Simulation summary

According to r2SCAN+rVV10, the reaction O-H* + Ru(EtCp)2 → O-Ru(EtCp)* + EtCpH (Ru(EtCp)2 = bis(ethylcyclopentadienyl)ruthenium) at a full inhibitor layer of butanethiol (bound by BuSH + OH* → C4H9S* + H2O; 3.0 per nm²) on hydroxylated m-ZrO2(-111) with 4.5 bridging OH/nm² (1.33 nm² surface unit cell) (remark: not checked against measurements; other bonds change too) has a reaction energy before product desorption, relative to the separated reactants of 0.42 eV and an overall reaction energy, separated reactants to separated products of 1.27 eV.
According to rev-vdW-DF2, the splitting of CH3CH* into CH3* and CH* on the Mo3Si(110) surface with silicon as the outermost layer (remark: not checked against measurements) has an energy change of the surface reaction, each species adsorbed on its own of -0.01 eV.
According to RPBE//r2SCAN+rVV10, the reaction CoCp(CO)2 → Co(C5H5)(CO)* + CO* (CoCp(CO)2 = dicarbonyl(cyclopentadienyl)cobalt) on bare W(110) (1.13 nm² cell) (remark: not checked against measurements) has a reaction energy from the separated reactants to the adsorbed products, with the surface annealed of -2.88 eV.
According to optB88-vdW//rev-vdW-DF2, the surface reaction OH(ads) → H(ads) + O(ads) on Co/Si-terminated CoSi(100) (remark: not checked against measurements) has an energy change of the surface reaction, each species adsorbed on its own of 0.14 eV.
According to RPBE//rev-vdW-DF2, the decomposition of surface-bound OC(O)CC(O)CFO to surface-bound OC(O)CC(O)CO and fluorine adatom on Cu(111) (remark: not checked against measurements) has an energy change of the surface reaction, each species adsorbed on its own of 0.75 eV.
According to optB88-vdW//r2SCAN+rVV10, the reaction Mo(NtBu)2(NMe2)2 → Mo(NtBu)2(NMe2)* + NMe2* (Mo(NtBu)2(NMe2)2 = bis(tert-butylimido)bis(dimethylamido)molybdenum) at a full inhibitor layer of acetic acid (bound by AcOH → C2H3O* + O* + ½ H2; 3.9 per nm²) on clean molybdenum (110) surface (1.54 nm² surface unit cell) (remark: not checked against measurements) has a reaction energy before product desorption, relative to the separated reactants of 0.51 eV.
At the rev-vdW-DF2 level, the reaction Ru(dmbd)(CO)3* → Ru(dmbd)(CO)2* + CO* on Ru(10-11) (dmbd: 2,3-dimethylbutadiene) (remark: this method puts whole depositions too far uphill) shows an energy change of the surface reaction, each species adsorbed on its own of -0.62 eV.
At the RPBE//rev-vdW-DF2 level, Ir–Cl bond scission of IrCl* to Ir* + Cl* over Ir(111) (remark: this method puts whole depositions too far uphill) shows an energy change of the surface reaction, each species adsorbed on its own of 1.25 eV.
At the RPBE//r2SCAN+rVV10 level, the etch step (*Si)2GeCl2 → the surface without it + GeCl2(g) (GeCl2 leaving; once the site has reacted with 1 Cl2) on Si0.5Ge0.5(100)-(2×1) with its dimer atoms each bearing one Cl (bonded neighbors of one Ge in the initial state: Cl (2.14 Å), Cl (2.24 Å), Si (2.37 Å), Si (2.46 Å), lateral cell area 1.22 nm²) (remark: not checked against measurements; includes the strain of a crowded layer; one random arrangement of the alloy) shows a ΔE_rxn before desorption of the products of -0.61 eV.
According to r2SCAN+rVV10//rev-vdW-DF2, the reaction NH* → H* + N* on Si-terminated CoSi2(111) (remark: not checked against measurements; the surface itself rearranges) has an energy change of the surface reaction, each species adsorbed on its own of 0.35 eV.
According to RPBE//rev-vdW-DF2, the decomposition of surface-bound COOH to surface-bound COH and oxygen adatom on Co(0001) (remark: not checked against measurements) has an energy change of the surface reaction, each species adsorbed on its own of -0.26 eV.
At the HSE06-D3(BJ)//r2SCAN+rVV10 level, the reaction N-H* + MoOCl4 → N-MoOCl3* + HCl on AlN(0001) slab in which three of every four top aluminum atoms carry NH2 and the fourth carries NH3 (1.00 nm² surface unit cell) (remark: not checked against measurements; other bonds change too; the polar slab has an unscreened field) shows an overall reaction energy, separated reactants to separated products of -1.06 eV.
At the r2SCAN+rVV10//rev-vdW-DF2 level, the reaction SiH3Cl* → SiH2Cl* + H* on Si-terminated C49-TiSi2(021) (axes a < c < b) (remark: not checked against measurements) shows an energy change of the surface reaction, each species adsorbed on its own of -1.17 eV.
At the RPBE//rev-vdW-DF2 level, the elementary step *SiHOC(CH3)(CHC(CH3)(O)) → *SiOC(CH3)(CHC(CH3)(O)) + *H on the Si termination of IrSi(011) (cell axes b < a < c) (remark: not checked against measurements) shows an energy change of the surface reaction, each species adsorbed on its own of 0.45 eV.
According to rev-vdW-DF2//r2SCAN+rVV10, the reaction O-[C3H9Si]* + MoCp2H2 → O-MoH(C5H5)2* + [C3H9Si]H (MoCp2H2 = bis(cyclopentadienyl)dihydridomolybdenum) at a full inhibitor layer of (dimethylamino)trimethylsilane (bound by SiMe3(NMe2) + H* → SiC3H9* + C2H7N; 2.8 per nm²), less one molecule per cell, on a-SiO2 slab with 4.1 surface OH per nm² (1.45 nm² surface unit cell) (remark: not checked against measurements; one patch of a glass that a learned potential made; the slab has a lower form) has a reaction energy before product desorption, relative to the separated reactants of 0.86 eV and an overall reaction energy, separated reactants to separated products of 1.47 eV.
According to HSE06-D3(BJ)//r2SCAN+rVV10, the etch step *OH + *OH → *O + H2O(g) (H2O forming from OH and a neighbouring OH; once the site has reacted with 2 HF) on bare α-Al2O3(0001) (1.37 nm² cell) (remark: not checked against measurements; the initial surface may have a lower form) has a reaction energy to the separated products of 2.82 eV and a ΔE_rxn before desorption of the products of 1.48 eV.
According to r2SCAN+rVV10//rev-vdW-DF2, the decomposition of surface-bound CHC to surface-bound C2 and hydrogen adatom on Rh(211) (remark: not checked against measurements; the slab's lower magnetic state isn't used) has an energy change of the surface reaction, each species adsorbed on its own of 0.32 eV.
At the r2SCAN+rVV10//rev-vdW-DF2 level, the reaction SiHI3* → SiI3* + H* on Ni-terminated δ-Ni2Si(100) (axes b < a < c) (remark: not checked against measurements) shows an energy change of the surface reaction, each species adsorbed on its own of -0.73 eV.
According to r2SCAN+rVV10, the reaction Mo(CO)6 → Mo(CO)5* + CO* on NiAl(110) (clean surface) (0.92 nm² surface unit cell) (remark: not checked against measurements) has a reaction energy from the separated reactants to the adsorbed products, with the surface annealed of -1.83 eV.
At the HSE06-D3(BJ)//r2SCAN+rVV10 level, the reaction [C2H3O2]* + HfCpCl3 → Cl* + [C2H3O2]Hf(C5H5)Cl2 (HfCpCl3 = trichloro(cyclopentadienyl)hafnium) at a full inhibitor layer of acetic acid (bound by AcOH + NH2* → C2H3O2* + NH3; 4.3 per nm²) on amorphous Si3N4 film surface with NH2 and NH site densities of 4.3 and 4.3 nm⁻², respectively (1.16 nm² surface unit cell) (remark: not checked against measurements; its edge-sharing tetrahedra may be unusually reactive; one patch of a glass that a learned potential made; the slab has a lower form) shows an overall reaction energy, separated reactants to separated products of 0.26 eV.
According to rev-vdW-DF2, the splitting of CH2CH* into CH2* and CH* on the RuAl(100) surface with aluminum as the outermost layer (remark: not checked against measurements) has an energy change of the surface reaction, each species adsorbed on its own of 0.71 eV.
According to RPBE//rev-vdW-DF2, the elementary step CCCCC* → CCC* + C2* on RhAl(110) with mixed Al/Rh termination (remark: not checked against measurements) has an energy change of the surface reaction, each species adsorbed on its own of 0.58 eV.
According to rev-vdW-DF2, the ligand dissociation step Al(CH3CH(CH3)O)(C2H5)_ads → Al(CH3CH(CH3)O)_ads + C2H5_ads on the Al-terminated Al3Ti(110) slab (remark: this method puts whole depositions too far uphill) has an energy change of the surface reaction, each species adsorbed on its own of 0.96 eV.
At the optB88-vdW//rev-vdW-DF2 level, SiCl3OCH3(a) → SiCl2OCH3(a) + Cl(a) on the Si-terminated (10-12) face of NbSi2 (remark: not checked against measurements) shows an energy change of the surface reaction, each species adsorbed on its own of -1.28 eV.